First-principles data

crystal; symmetry; method; remark; highest zone-center phonon frequency [cm-1]
Ce2NiZrO6; Fm-3m; SevenNet-0 (machine-learned potential); without LO-TO splitting; 826